Computed values

crystal  space group  system  theory  remark  result  measured
AlN<sub>3</sub>Zr<sub>4</sub>  P6<sub>3</sub>/mmc, hexagonal  -  r²SCAN  -  shear modulus μ 123 GPa; Young's modulus 304 GPa  -
zircon-type ScAsO4  I41/amd  -  r²SCAN  -  position of the hole polaron level relative to the valence band edge 2.04 eV; self-trapping energy E<sub>ST</sub> of a hole 0.542 eV  -
Al<sub>3</sub>BaN<sub>20</sub>OSi<sub>9</sub>Sm<sub>5</sub>  P1, triclinic  -  r²SCAN  -  bulk elastic modulus 166 GPa  -
Ni<sub>15</sub>O<sub>16</sub>  R-3m, rhombohedral  -  r²SCAN  -  volume 9.2 A^3/atom  -
CIF3  Cmce  -  DD-RSH-CAM with spin-orbit coupling  -  theoretical bandgap 6.63 eV  -
Al<sub>8</sub>NiSc<sub>2</sub>  P4/mmm, tetragonal  Mg<sub>i</sub> defect  r²SCAN  -  single-atom magnesium binding energy in the host -1.66 eV; insertion voltage for a single Mg atom -0.83 V; excess volume of the cell with one added Mg atom over the pristine cell 12.9 Å3; Δμ<sub>tot</sub> of the cell upon incorporation of a single Mg atom 0.00 μB  -
Co<sub>2</sub>TaZr<sub>2</sub>  Immm, orthorhombic  -  revTPSS  -  density 9.67 g/cm3; N(E<sub>F</sub>) 0.85 per eV per atom  -
wolframite-type ScTaO4  P2/c  -  HSE06 (on a learned potential's structures, which DFT didn't relax again where its forces were small, with any size correction from that potential's own relaxations, and in HSE06's lattice)  -  HSE06 migration barrier of interstitial Cu along the lowest-energy path 0.492 eV  -
Rb2PdSe2  Immm  -  HSE06  -  theoretical bandgap 1.83 eV  -
CCaN<sub>2</sub>  R-3m, rhombohedral  -  r²SCAN+rVV10  -  density 2.33 g/cm3; energy relative to competing phases -451 meV atom⁻¹; crystal binding energy relative to isolated atoms 5.94 eV/atom  density 2.29 g/cm³ (trigonal, 293 K)
Sb<sub>3</sub>Se<sub>2</sub>Te<sub>2</sub>(1 0 0)  C2/m, monoclinic  -  r²SCAN+rVV10  -  work function Φ 4.13 eV  -
Al<sub>2</sub>CaS<sub>4</sub>(1 1 0)  Imma, orthorhombic  -  r²SCAN  -  surface energy σ 0.20 J/m^2  -
Ca2AgInTe4  I-42m  -  r²SCAN+rVV10  -  enthalpy of formation -0.92 eV/atom  -
AgCu<sub>2</sub>Sn(10-11)  P6<sub>3</sub>/mmc, hexagonal  -  r²SCAN  -  surface energy σ 1.03 J/m^2  -
GeRu<sub>2</sub>  Pnma, orthorhombic  -  r²SCAN  -  minimum anti-site pair energy 1.14 eV  -
SbSiTe3  R-3, #148  -  r²SCAN+rVV10  -  interlayer sliding barrier 1.60 meV Å⁻²; energy barrier for interlayer sliding at the more resistant gap if two exist 1.60 meV Å⁻²  -
antiperovskite Sc3InN  Pm-3m  temperature: 1200  PET-MAD, by classical dynamics at 300 K  -  linear CTE at 300 K (MD, universal potential) 14.2 ppm/°C  -
WO3  P4/nmm  -  r²SCAN  -  r2SCAN electronic dielectric constant 5.82  WO3 (P21/c): electronic permittivity 5 (300 K)
Tl2HgSnTe4  I-42m  (110) surface  r²SCAN+rVV10  about 0.9 eV more on a face of like energy  electron affinity χ from a semilocal functional 4.07 eV; semilocal ionisation potential IP = E<sub>vac</sub> − E<sub>V</sub> 4.29 eV  -
Ru2Ir2PtB5  Imm2  -  r²SCAN  -  density 13.09 g/cm3; energy relative to competing phases 29 meV atom⁻¹; crystal binding energy relative to isolated atoms 6.64 eV/atom; N(E<sub>F</sub>) 0.45 per eV per atom  -
In<sub>2</sub>O<sub>5</sub>Sr<sub>2</sub>  Pnma, orthorhombic  -  r²SCAN  -  shear modulus μ 44 GPa; Young's modulus 117 GPa  -
Ni<sub>3</sub>O<sub>4</sub>  Cmmm, orthorhombic  -  r²SCAN+U  -  density 5.75 g/cm3; energy relative to competing phases 10 meV atom⁻¹  -
AlCY  Cmcm, orthorhombic  -  r²SCAN+D4  -  volume 16.2 A^3/atom  -
AlCuHg<sub>2</sub>S<sub>4</sub>  I-42m, tetragonal  -  the study of doping limits (r²SCAN+rVV10, against HSE06's band edges)  -  p-type pinning energy relative to the VBM 0.49 eV; E<sub>C</sub> − E<sub>F</sub> at the n-type doping limit 0.23 eV; larger of the doping-limit offsets E<sub>C</sub> − E<sub>lim</sub>(n) and E<sub>lim</sub>(p) − E<sub>V</sub> 0.49 eV  -
AcNbO<sub>4</sub>  I4<sub>1</sub>/a, tetragonal  -  r²SCAN  -  high-frequency dielectric constant 4.02; wavenumber of the lowest optical phonon at the Γ point 80 1/cm; highest Γ-point phonon frequency including LO–TO splitting 821 1/cm  -
HgPb<sub>26</sub>(2 1 1)  Fm-3m, cubic  -  r²SCAN  -  surface energy σ 0.32 J/m^2  -
MnGa4Al  I4/mcm  -  r²SCAN  -  magnetization M 0.00 μ_B/atom  -
Mg<sub>4</sub>PdY  Pmma, orthorhombic  Al<sub>i</sub> defect  r²SCAN  -  Δμ<sub>tot</sub> of the cell upon incorporation of a single Al atom 0.00 μB  -
BiO<sub>4</sub>Sc(1 0 1)  P2/c, monoclinic  -  PBEsol  -  valence band maximum below the vacuum level 5.77 eV  -
Si<sub>4</sub>V<sub>5</sub>(0 1 0)  Pnma, orthorhombic  -  r²SCAN  -  surface energy σ 2.03 J/m^2  -
AgHg<sub>2</sub>InS<sub>4</sub>  Cm, monoclinic  Na<sub>Hg</sub> defect  the study of a defect (r²SCAN+rVV10, against HSE06's band edges)  -  defect formation energy E<sub>f</sub> (E<sub>F</sub> at midgap, most favorable chemical potentials) 0.63 eV  -
Cs<sub>3</sub>O<sub>8</sub>Ta  I-42m, tetragonal  -  r²SCAN  -  volume 19.1 A^3/atom  -